Calculated properties

compound, symmetry, case, theory, remark, surface formation energy [J m-2]
CsDyZnSe3 (110) surface, Cmcm, -, r2SCAN+rVV10, -, 0.55
ZnSiBiSb (11-23) surface, R3m, -, r2SCAN+rVV10, perhaps lowered by a distortion, 0.47
Ti5P3 (111) surface, Pnma, -, r2SCAN, -, 1.82
Pd3Ge2 (110) surface, Cmcm, -, RPBE, -, 0.75
cubic GaMo4S8 (100) surface, -, -, r2SCAN, -, 0.47
Mg2GeSe4 (121) surface, I-4, -, r2SCAN+rVV10, -, 0.68
CuNb2CS2, P3m1, (10-12) surface, r2SCAN, -, 0.91
α-Ca (311) surface, -, -, r2SCAN+rVV10, -, 0.63